ScZr2O5Br (space group Pmmn)
functional: r²SCAN+D4
mass density: 5.07 g/cm3
E_compound − E_competing phases: 35 meV/atom

rhombohedral KBH4 (space group R3m), no spin
functional: DFT-r2SCAN
mass density: 1.09 g/cm3
atomization energy per atom: 3.17 eV/atom
lab value: KBH4 (Fm-3m): density 1.17 g/cm³

monoclinic K2TiS2F2 (space group C2/m)
functional: r²SCAN+rVV10
mass density: 2.79 g/cm3
E_compound − E_competing phases: -12 meV/atom
atomization energy per atom: 4.56 eV/atom

monoclinic MoS2 (space group C2/m)
functional: r²SCAN+rVV10
mass density: 4.91 g/cm3
E_compound − E_competing phases: 181 meV/atom
atomization energy per atom: 4.86 eV/atom
DOS at the Fermi level: 0.35 per eV per atom
lab value: MoS2 (P63/mmc): cohesive energy 5.13 eV per atom (heats of formation); MoS2 (hexagonal, P63/mmc): density 4900 kg/m³ (natural molybdenite)

Ni2CuBe2 (space group I4mm)
functional: DFT-r2SCAN
mass density: 7.13 g/cm3
atomization energy per atom: 4.46 eV/atom
DOS at the Fermi level: 0.287 per eV per atom

monoclinic Ba3CaMoO7 (space group P21)
functional: DFT-r2SCAN
mass density: 5.45 g/cm3
E_compound − E_competing phases: 123 meV/atom
atomization energy per atom: 5.60 eV/atom

hexagonal Zr3N (space group P63/mmc)
functional: DFT-PBEsol
mass density: 6.79 g/cm3
DOS at the Fermi level: 1.03 per eV per atom

orthorhombic CoSeBr (space group Pmmn)
functional: r²SCAN+rVV10
mass density: 5.76 g/cm3
E_compound − E_competing phases: 96 meV/atom
atomization energy per atom: 3.46 eV/atom
DOS at the Fermi level: 0.18 per eV per atom

monoclinic BaSi7 (space group C2/m)
functional: r²SCAN+rVV10
mass density: 3.49 g/cm3
E_compound − E_competing phases: 102 meV/atom
atomization energy per atom: 4.57 eV/atom
DOS at the Fermi level: 0.29 per eV per atom

hexagonal TaSeS (space group P63mc)
functional: DFT-r2SCAN
mass density: 7.37 g/cm3
E_compound − E_competing phases: 2 meV/atom
atomization energy per atom: 5.55 eV/atom
DOS at the Fermi level: 0.49 per eV per atom

orthorhombic CuAuGa8 (space group Cmmm)
functional: DFT-r2SCAN
mass density: 7.42 g/cm3
E_compound − E_competing phases: 73 meV/atom
atomization energy per atom: 3.03 eV/atom
DOS at the Fermi level: 0.29 per eV per atom

GaAl4Sb5O20 (space group C2/m)
functional: DFT-r2SCAN
mass density: 5.94 g/cm3
E_compound − E_competing phases: 8 meV/atom
atomization energy per atom: 5.09 eV/atom